Calculated properties

Calculations on the (V_Ga–Se_As) defect complex in gallium arsenide (charge state 0, S = 1, approximately Cs symmetry) with HSE06 hybrid DFT (remark: the ground state is unsure) yield a total net spin on arsenic atoms of 1.71 electrons, a total net spin on gallium atoms of 0.28 electrons and a total net spin on selenium atoms of 0.01 electrons.